Within HISS, S-decorated O vacancy near the interface of amorphous Al₂O₃ on amorphous InGaZnO₄ (2.4 Å into the amorphous InGaZnO4 from interface 1) (remark: one site in one model; a metastable level in HSE06; the glass itself may hold the carrier; the passivant doesn't stay bonded at the defect; includes a wider rearrangement of the stack; an unsure charge correction; the same calculation in HSE06 missed its lab check) is found to have a transition level above valence band of amorphous InGaZnO4 (+6/+5) of 3.28 eV. carbon substituting for oxygen near the interface of amorphous SiO₂ on amorphous InGaZnO₄ (6.4 Å into the amorphous InGaZnO4 from interface 2) was studied in HSE06 (remark: one site in one model; the glass itself may hold the carrier; includes a wider rearrangement of the stack; an unsure charge correction; its depth differs with its charge; this method missed its lab check), where its transition level above valence band of amorphous InGaZnO4 (+6/+4) equals 2.41 eV.